First-principles data

Crystal & System & Functional & Remark & BE(N 1s) relative to the Fermi edge with single-line experimental calibration [eV] \\
\hline
0.25 ML O(hcp)/Ru(0001)-(2×2) & N atom (bonded to 3 F, and to Ru of the surface) of intact adsorbed NF3, adsorbed at an areal density of 0.99/nm² & RPBE ΔSCF on r2SCAN+rVV10 geometries & its lab check passed, but had no case like this; at best metastable, as a reacted form is lower & 404.85 \\